Calculated properties

The (110) surface of TiVO4 (I41md) (11.4 Å film) was studied in HISS, where its electron affinity equals 5.12 eV.
trigonal K2RbI3 (P-3m1) was studied in GGA-PBEsol, where its bulk modulus equals 12 GPa.
tetragonal Ba4Si3GeN8 (P-4) was studied in HSE, where its volume equals 14.6 Å³ per atom.
The (100) surface of β-ZrSi (Cmcm) (9.3 Å film) was studied in HISS, where its density of states within about 0.2 eV of the Fermi level equals 0.548 states/eV per atom.